DFT results

We ran PBEsol ΔSCF on r²SCAN geometries on a Be_B-Va_N pair in hexagonal BN (at the measured lattice, charge 0, atom: Be with 2 N at 1.56 Å, part of the defect) (remark: such values missed their lab check, which had only other elements) and found that its Be 1s core-level binding energy shift relative to substitutional Be on the B site in charge state -1 is 2.74 eV. When a Be_In-Va_P pair in zinc-blende InP (charge 0, atom: Be with 3 P at 2.14 Å, part of the defect) is calculated with PBEsol ΔSCF on r²SCAN geometries (remark: such values missed their lab check, which had only other elements; one k-point can split like atoms by about 0.3 eV), the Be 1s core-level binding energy shift relative to substitutional Be on the In site in charge state -1 is 0.53 eV. When a Be_Ga-F_N pair in wurtzite GaN (P6_3mc) (charge -1, atom: Be with 1 F at 1.63 Å and 3 N at 1.75 to 1.82 Å, part of the defect) is calculated with PBEsol ΔSCF on r²SCAN geometries (remark: such values missed their lab check, which had only other elements), the Be 1s core-level binding energy shift relative to substitutional Be on the Ga site in charge state -1 is 0.37 eV. When a Be_Si-O_C pair in 4H-SiC (4H polytype, charge 0, on the C site with 4 Si at 1.88 to 1.90 Å and the Si site with 4 C at 1.88 to 1.89 Å, atom: Be with 3 C at 1.79 to 1.80 Å, part of the defect) is calculated with PBEsol ΔSCF on r²SCAN geometries (remark: such values missed their lab check, which had only other elements), the Be 1s core-level binding energy shift relative to substitutional Be on the Si site in charge state -2 is 1.43 eV. We ran HSE06 ΔSCF on r²SCAN geometries on a F_O-Va_Be pair in α-BeO (charge -1, atom: Be with 3 O at 1.60 to 1.63 Å and 1 F at 1.68 Å, 1.7 Å from the defect) (remark: such values missed their lab check, which had only other elements) and found that its Be 1s core-level shift relative to the perfect crystal is 0.28 eV. When a Be_Ga-N_As pair in zinc-blende GaAs (charge -1, atom: Be with 1 N at 1.77 Å and 3 As at 2.43 to 2.44 Å, part of the defect) is calculated with HSE06 ΔSCF on r²SCAN geometries (remark: such values missed their lab check, which had only other elements; one k-point can split like atoms by about 0.3 eV), the Be 1s core-level binding energy shift relative to substitutional Be on the Ga site in charge state -1 is 0.86 eV.